formula & symmetry & case & method & result \\
\hline
fluorite-type CoSi$_{2}$(1 1 1) slab & Fm$\bar{3}$m & 12.2 Å film & DFT-LDA & surface energy per unit area 1.79 J m⁻² \\
TaNbC2 & R-3m & (11-20) surface, 7.9 Å film & GGA-PBE & mean nearest-neighbour (NN) spacing 2.154 Å; film thickness measured between the outermost atomic centers 6.341 Å; shortest interatomic contact 2.088 Å \\
Cs2PtC2 & P-3m1 & (11-20) surface, 11.5 Å film & r2SCAN meta-GGA & surface energy per unit area 0.30 J m⁻² \\
θ-Al2Cu & I4/mcm & (101) surface, 7.5 Å film & GGA-PBEsol & surface energy per unit area 1.31 J m⁻² \\